DFT results

## NpSO5, sheet, +3.6% biaxial strain in its plane
DFT (PBEsol) results
average distance from each atom to its closest neighbor: 1.637 angstrom
thickness excluding van der Waals radii: 3.397 angstrom
minimum first-shell distance around O: 1.549 angstrom
maximum distance from O to its first-shell neighbors: 1.748 angstrom

## IrPt2Cu3 (Pmmm), on the lattice of CoPt2Cu3
DFT (PBEsol) results
average distance from each atom to its closest neighbor: 2.503 angstrom
average nearest-neighbor distance at the 12-coordinate Ir site: 2.673 angstrom

## ZrTiSe2S2 (P2/m), +1.5% biaxial strain in the (100) plane, other dimensions held
HSE06+D3 results
average distance from each atom to its closest neighbor: 2.503 angstrom
minimum first-shell distance around Se: 2.571 angstrom
maximum distance from Se to its first-shell neighbors: 2.677 angstrom

## Si8C2SnGe5 (Fmm2), +1.5% shear strain between [100] and [010]
r2SCAN meta-GGA results
average distance from each atom to its closest neighbor: 2.265 angstrom
minimum first-shell distance around Ge: 2.341 angstrom
maximum distance from Ge to its first-shell neighbors: 2.364 angstrom

## CuTePSe (R3m), on the lattice of CuTeAsSe
HSE06 hybrid DFT results
average distance from each atom to its closest neighbor: 2.469 angstrom
average nearest-neighbor distance at the 4-coordinate P site: 2.568 angstrom

## Pt3PdSe8 (R-3m), +1.8% shear strain between [11-20] and [0001]
r²SCAN+D3(BJ) results
average distance from each atom to its closest neighbor: 2.506 angstrom
minimum first-shell distance around Pt: 2.505 angstrom
maximum distance from Pt to its first-shell neighbors: 2.507 angstrom

## Mn2CrSe4 (P-42m), on the lattice of Cu2CrSe4
rev-vdW-DF2 results
remark: doubtful
average distance from each atom to its closest neighbor: 2.346 angstrom
average nearest-neighbor distance at the 4-coordinate Mn site: 2.357 angstrom

## MoCo3Si5 (P3m1), on the lattice of MoPt3Si5
r2SCAN meta-GGA results
remark: doubtful: a control may not isolate what it is meant to, or may not be quite as described
average distance from each atom to its closest neighbor: 2.345 angstrom
average nearest-neighbor distance at the 8-coordinate Co site: 2.509 angstrom

## Nb3Co (P4/mmm), on the lattice of Nb3Ru
r2SCAN meta-GGA results
average distance from each atom to its closest neighbor: 2.788 angstrom
average nearest-neighbor distance at the 8-coordinate Co site: 2.788 angstrom

## rutile magnesium difluoride, -3% biaxial strain in the (001) plane, other dimensions held
r2SCAN meta-GGA results
average distance from each atom to its closest neighbor: 1.914 angstrom
minimum first-shell distance around Mg: 1.914 angstrom
maximum distance from Mg to its first-shell neighbors: 1.963 angstrom

## Lu2ZrTaN4 (P2/m), on the lattice of Sc2ZrTaN4
r2SCAN meta-GGA results
average distance from each atom to its closest neighbor: 2.215 angstrom
average nearest-neighbor distance at the 6-coordinate Lu site: 2.283 angstrom

## LaSc3O6 (Imm2), +1% biaxial strain in the (010) plane, other dimensions held
r2SCAN meta-GGA results
average distance from each atom to its closest neighbor: 2.111 angstrom
minimum first-shell distance around O: 2.094 angstrom
maximum distance from O to its first-shell neighbors: 2.239 angstrom